Compound, Symmetry, Case, Functional, Remark, Result
Fe₂PtPd, #123, +1.6% biaxial strain in the (001) plane, r2SCAN meta-GGA, -, length of lattice vector a 3.918 Å; cell parameter along the c axis 3.650 Å; density 12.24 g/cm³; mean distance to the closest neighbouring atom 2.678 Å; shortest bond length from Fe to its first coordination sphere 2.678 Å; largest Fe–ligand distance in the first coordination shell 2.771 Å
LaYNb₄Ru₆, #139, -, SOGGA, -, ΔHf -0.20 eV per atom
Ba₂ZrPbO₆, #225, "+1% uniaxial strain along [111], other dimensions held", DFT (PBEsol), -, lowest q = 0 optical phonon frequency ν_opt (minus sign if imaginary) -102.1 cm-1; direction-averaged optical dielectric constant 5.251; static refractive index n(0) averaged over directions 2.292; double refraction (ne − no) 0.008
LaNbO4, I41/a, "+3% uniaxial strain along [001], other dimensions held", SOGGA, -, "energy difference ΔE with respect to the unstrained lattice 5.348 meV atom⁻¹; uniaxial stress (+ tensile, − compressive) 4.511 GPa"
HfCuSi2, P4/nmm, -, HSE06 hybrid DFT, without LO-TO splitting, maximum zone-center phonon frequency (no LO-TO splitting) 355 cm-1
In₂SSe₂, #12, -, optB88-vdW, doubtful: it includes the strain energy of another functional's geometry, ΔHf -0.54 eV per atom
BaAuIn₅, #123, -, HSE06 hybrid DFT, -, lowest q = 0 optical phonon frequency ν_opt (minus sign if imaginary) 35.96 cm-1
CrAlCl6, R-3, -, r2SCAN meta-GGA, without LO-TO splitting, maximum zone-center phonon frequency (no LO-TO splitting) 338 cm-1
TiRu2PtAl2, Cmmm, -, r2SCAN meta-GGA, -, atomic volume 13.9 Å³/atom
CsCuC₂, #131, -0.75% uniaxial strain along [110], r2SCAN meta-GGA, -, lowest q = 0 optical phonon frequency ν_opt (minus sign if imaginary) 29.34 cm-1; direction-averaged optical dielectric constant 3.525; static refractive index n(0) averaged over directions 1.877
GaAl₂As₂Sb, #119, -, r2SCAN meta-GGA, -, ΔHf -0.41 eV per atom
Nb₃Mo₅, #99, -, DFT (PBEsol), -, atomic volume 16.1 Å³/atom
Ag₂Zn₂TeO₆, #12, at 8 GPa, DFT (PBEsol), -, atomic volume 12.2 Å³/atom
Ti₃FeRh₂, #123, on the lattice of Zr3FeRh2, DFT (PBEsol), without LO-TO splitting, maximum zone-center phonon frequency (no LO-TO splitting) 205 cm-1
Ga₃AlPSb₃, #38, -, HSE06 hybrid DFT, -, calculated smallest valence-to-conduction band gap at the same k-point 0.217 eV
Zr2Cu2Ag2InAl, P-4m2, on the lattice of Zr2Pd2Ag2InAl, r2SCAN meta-GGA, -, mean distance to the closest neighbouring atom 2.821 Å; mean Cu-site bond distance (CN = 14) 3.041 Å